Computed values

transition state for C penetration into the Sc-terminated ScSi(010) surface, axes c < a < b, 1.7 C atoms/nm², between its most stable site on the surface and that up to 2.15 Å deep; rev-vdW-DF2 (remark: run without spin, though it may be magnetic); height h of C above the top atoms of the bare surface -0.68 angstrom; shortest C–Si distance 1.85 angstrom; shortest C–Sc distance 2.15 angstrom; Bader effective charge of C -2.29 e